DFT results

Formula & Space group & Theory & Remark & Computed minimum direct band gap [eV] & Z(VBM) & Quasiparticle weight at the conduction band minimum \\
\hline
Na$_3$SmBr$_6$ & R$\bar{3}$ & GW (G0W0 from r²SCAN) & 4f levels left out & 7.47 & 0.81 & 0.85 \\